{"formula": "Sr2AgGe2Si", "sg": "Fmmm", "xc": "r2SCAN", "mean net atomic charge of Sr from Bader analysis [e]": 1.40, "mean net atomic charge of Ag from Bader analysis [e]": -0.61, "mean net atomic charge of Ge from Bader analysis [e]": -0.82, "mean net atomic charge of Si from Bader analysis [e]": -0.55}
{"formula": "NiRh5Ga4", "sg": "P4/mmm", "xc": "r2SCAN", "mean net atomic charge of Ni from Bader analysis [e]": 0.27, "mean net atomic charge of Rh from Bader analysis [e]": -0.60, "mean net atomic charge of Ga from Bader analysis [e]": 0.68}
{"formula": "tetragonal ordered Rh2As0.5P0.5", "sg": "P4/mmm", "xc": "r2SCAN", "mean net atomic charge of Rh from Bader analysis [e]": -0.07, "mean net atomic charge of As from Bader analysis [e]": 0.22, "mean net atomic charge of P from Bader analysis [e]": 0.07}
{"formula": "Y3RhPt2In3", "sg": "P-62m", "xc": "r2SCAN", "mean net atomic charge of Y from Bader analysis [e]": 1.73, "mean net atomic charge of Rh from Bader analysis [e]": -1.33, "mean net atomic charge of Pt from Bader analysis [e]": -1.90, "mean net atomic charge of In from Bader analysis [e]": -0.02}
{"formula": "Ta2NbMn3", "sg": "P4/mmm", "xc": "r2SCAN", "mean net atomic charge of Ta from Bader analysis [e]": 0.73, "mean net atomic charge of Nb from Bader analysis [e]": 0.76, "mean net atomic charge of Mn from Bader analysis [e]": -0.74}
{"formula": "tetragonal K2BaPu2O7", "sg": "I4/mmm", "xc": "r2SCAN+U", "mean net atomic charge of K from Bader analysis [e]": 0.86, "mean net atomic charge of Ba from Bader analysis [e]": 1.59, "mean net atomic charge of Pu from Bader analysis [e]": 2.57, "mean net atomic charge of O from Bader analysis [e]": -1.21}
{"formula": "monoclinic Sb3Se4", "sg": "C2/m", "xc": "r2SCAN+rVV10", "mean net atomic charge of Sb from Bader analysis [e]": 0.88, "mean net atomic charge of Se from Bader analysis [e]": -0.66}
{"formula": "monoclinic Mg2AlSn", "sg": "P21/m", "xc": "r2SCAN", "mean net atomic charge of Mg from Bader analysis [e]": 1.50, "mean net atomic charge of Al from Bader analysis [e]": -0.67, "mean net atomic charge of Sn from Bader analysis [e]": -2.33}
{"formula": "Na2PmAcSe4", "sg": "P2/m", "xc": "r2SCAN+rVV10", "mean net atomic charge of Na from Bader analysis [e]": 0.86, "mean net atomic charge of Pm from Bader analysis [e]": 1.89, "mean net atomic charge of Ac from Bader analysis [e]": 1.98, "mean net atomic charge of Se from Bader analysis [e]": -1.40}
{"formula": "rhombohedral Nb3Fe8Zn", "sg": "R3m", "xc": "r2SCAN", "mean net atomic charge of Nb from Bader analysis [e]": 0.93, "mean net atomic charge of Fe from Bader analysis [e]": -0.35, "mean net atomic charge of Zn from Bader analysis [e]": 0.02}
{"formula": "orthorhombic La2CoRhSi4", "sg": "Amm2", "xc": "r2SCAN", "mean net atomic charge of La from Bader analysis [e]": 1.48, "mean net atomic charge of Co from Bader analysis [e]": -0.29, "mean net atomic charge of Rh from Bader analysis [e]": -1.21, "mean net atomic charge of Si from Bader analysis [e]": -0.36}
{"formula": "tetragonal LaTiPd6", "sg": "P4/mmm", "xc": "r2SCAN", "mean net atomic charge of La from Bader analysis [e]": 1.44, "mean net atomic charge of Ti from Bader analysis [e]": 1.58, "mean net atomic charge of Pd from Bader analysis [e]": -0.50}
{"formula": "hexagonal Nb2Fe3Rh", "sg": "P63/mmc", "xc": "r2SCAN", "mean net atomic charge of Nb from Bader analysis [e]": 0.93, "mean net atomic charge of Fe from Bader analysis [e]": -0.18, "mean net atomic charge of Rh from Bader analysis [e]": -1.31}
{"formula": "LaNiCu2", "sg": "P-1", "xc": "r2SCAN", "mean net atomic charge of La from Bader analysis [e]": 1.34, "mean net atomic charge of Ni from Bader analysis [e]": -0.55, "mean net atomic charge of Cu from Bader analysis [e]": -0.39}
{"formula": "Mg2TcGa3", "sg": "R-3m", "xc": "r2SCAN", "mean net atomic charge of Mg from Bader analysis [e]": 1.57, "mean net atomic charge of Tc from Bader analysis [e]": -1.21, "mean net atomic charge of Ga from Bader analysis [e]": -0.64}
{"formula": "monoclinic TiFePt3", "sg": "C2/c", "xc": "r2SCAN", "mean net atomic charge of Ti from Bader analysis [e]": 1.62, "mean net atomic charge of Fe from Bader analysis [e]": 0.69, "mean net atomic charge of Pt from Bader analysis [e]": -0.77}
{"formula": "monoclinic Na2MgNpSe4", "sg": "P2/m", "xc": "r2SCAN", "mean net atomic charge of Na from Bader analysis [e]": 0.86, "mean net atomic charge of Mg from Bader analysis [e]": 1.69, "mean net atomic charge of Np from Bader analysis [e]": 1.92, "mean net atomic charge of Se from Bader analysis [e]": -1.33}
{"formula": "orthorhombic Y2Cu3Al5", "sg": "Ibam", "xc": "r2SCAN", "mean net atomic charge of Y from Bader analysis [e]": 1.64, "mean net atomic charge of Cu from Bader analysis [e]": -2.16, "mean net atomic charge of Al from Bader analysis [e]": 0.64}
{"formula": "cubic DyBi", "sg": "Fm-3m", "xc": "r2SCAN+rVV10", "mean net atomic charge of Dy from Bader analysis [e]": 1.60, "mean net atomic charge of Bi from Bader analysis [e]": -1.60}
{"formula": "rhombohedral ScHf3Fe4", "sg": "R-3m", "xc": "r2SCAN", "mean net atomic charge of Sc from Bader analysis [e]": 1.44, "mean net atomic charge of Hf from Bader analysis [e]": 1.29, "mean net atomic charge of Fe from Bader analysis [e]": -1.33}
{"formula": "NaWSbO6", "sg": "Imma", "xc": "r2SCAN", "mean net atomic charge of Na from Bader analysis [e]": 0.92, "mean net atomic charge of W from Bader analysis [e]": 3.22, "mean net atomic charge of Sb from Bader analysis [e]": 3.15, "mean net atomic charge of O from Bader analysis [e]": -1.21}
{"formula": "monoclinic KCdZnBr5", "sg": "C2/c", "xc": "r2SCAN+rVV10", "mean net atomic charge of K from Bader analysis [e]": 0.86, "mean net atomic charge of Cd from Bader analysis [e]": 1.10, "mean net atomic charge of Zn from Bader analysis [e]": 1.03, "mean net atomic charge of Br from Bader analysis [e]": -0.60}
{"formula": "orthorhombic (N2H6)(AsF3)F2", "sg": "Ama2", "xc": "r2SCAN+rVV10", "mean net atomic charge of As from Bader analysis [e]": 2.08, "mean net atomic charge of N from Bader analysis [e]": -0.86, "mean net atomic charge of H from Bader analysis [e]": 0.56, "mean net atomic charge of F from Bader analysis [e]": -0.74}
{"formula": "tetragonal SrScPt2In", "sg": "I-4m2", "xc": "r2SCAN", "mean net atomic charge of Sr from Bader analysis [e]": 1.41, "mean net atomic charge of Sc from Bader analysis [e]": 1.58, "mean net atomic charge of Pt from Bader analysis [e]": -1.59, "mean net atomic charge of In from Bader analysis [e]": 0.20}
{"formula": "tetragonal Cs4Mn3Cl10", "sg": "I4/mmm", "xc": "r2SCAN+U+rVV10", "mean net atomic charge of Cs from Bader analysis [e]": 0.87, "mean net atomic charge of Mn from Bader analysis [e]": 1.47, "mean net atomic charge of Cl from Bader analysis [e]": -0.79}
{"formula": "orthorhombic ordered YIn1.5Ga1.5", "sg": "Pmmm", "xc": "r2SCAN", "mean net atomic charge of Y from Bader analysis [e]": 1.48, "mean net atomic charge of In from Bader analysis [e]": -0.38, "mean net atomic charge of Ga from Bader analysis [e]": -0.61}
{"formula": "Y4RhIn3", "sg": "P4/mmm", "xc": "r2SCAN", "mean net atomic charge of Y from Bader analysis [e]": 1.45, "mean net atomic charge of Rh from Bader analysis [e]": -1.90, "mean net atomic charge of In from Bader analysis [e]": -1.31}
{"formula": "Y2AlSe", "sg": "Cmcm", "xc": "r2SCAN", "mean net atomic charge of Y from Bader analysis [e]": 1.57, "mean net atomic charge of Al from Bader analysis [e]": -1.54, "mean net atomic charge of Se from Bader analysis [e]": -1.60}
{"formula": "monoclinic BaPbMgTe3", "sg": "P21/m", "xc": "r2SCAN+rVV10", "mean net atomic charge of Ba from Bader analysis [e]": 1.42, "mean net atomic charge of Pb from Bader analysis [e]": 0.76, "mean net atomic charge of Mg from Bader analysis [e]": 1.60, "mean net atomic charge of Te from Bader analysis [e]": -1.26}
{"formula": "orthorhombic Y7PtS5", "sg": "Cmcm", "xc": "r2SCAN", "mean net atomic charge of Y from Bader analysis [e]": 1.63, "mean net atomic charge of Pt from Bader analysis [e]": -2.92, "mean net atomic charge of S from Bader analysis [e]": -1.70}
{"formula": "hexagonal Y3Mg3IrCuAg", "sg": "P-6", "xc": "r2SCAN", "mean net atomic charge of Y from Bader analysis [e]": 1.55, "mean net atomic charge of Mg from Bader analysis [e]": 1.28, "mean net atomic charge of Ir from Bader analysis [e]": -3.43, "mean net atomic charge of Cu from Bader analysis [e]": -2.96, "mean net atomic charge of Ag from Bader analysis [e]": -2.10}
{"formula": "monoclinic RbMg2In2Cl7", "sg": "C2/m", "xc": "r2SCAN+rVV10", "mean net atomic charge of Rb from Bader analysis [e]": 0.88, "mean net atomic charge of Mg from Bader analysis [e]": 1.74, "mean net atomic charge of In from Bader analysis [e]": 0.81, "mean net atomic charge of Cl from Bader analysis [e]": -0.85}